DFT results

* SnNbS4 (No. 12), two-dimensional structure, 1 layer thick: LDA calculated band gap 0.00 eV